First-principles data

With PBEsol, we obtain for randomly placed interstitial O atoms in orthorhombic rhodium silicide (Pnma) (6.0 per 100 lattice sites) (remark: many defects may have changed form on relaxing) a density of 7.79 g cm⁻³ and a ΔV/V0 vs. the defect-free crystal with equal site count (uncertainty ≥ 0.5 percentage points) of 4.8 %. With r²SCAN ΔSCF on r²SCAN+rVV10 geometries, we obtain for a Cl atom (bonded to 3 Ru of the surface) of reacted HCl (split into Cl (on Ru) and H (on Ru)) on Ru(0001)-(2×2) with 0.25 ML of O in hcp sites (coverage 0.99 per nm²) (remark: other products may be lower) an EB(Cl 2p3/2) (EF = 0, calibrated to one experimental line) of 198.50 eV.